DFT results

additional Cl atom in a-W₆₄B₂₀N₁₆, averaged over structural models | r²SCAN (remark: not checked against measurements; an unconverged hop may be higher; leaves out a cell with no converged saddle; a learned potential made the glass) | ZPVE correction to the permeation activation energy, Cl₂ gas reference: 0.04 eV